Simulation summary

According to r2SCAN+rVV10, Ti(OiPr)4 adsorbed on Si0.5Ge0.5(100), with OH on each dimer's Si and H on its Ge, on alternate sides of the row (coverage 0.41 per nm², intact) (remark: one random arrangement of the alloy) has a d_min(H···O) for O-H···O hydrogen bonds donated by the surface of 1.70 Å, a largest change in titanium-oxygen bond length on adsorption of -0.032 Å and a largest change in carbon-oxygen bond length on adsorption of 0.024 Å.